Computed values

1. magnesium palladium platinum boride (Mg2Pd2Pt4B) (I4/mmm): sX-LDA (remark: doubtful: it includes the strain energy of another functional's geometry) energy of mixing ΔE_mix (reference states: Mg2Pt6B and Mg2Pd6B, both in space group Fm-3m) -19.03 meV atom⁻¹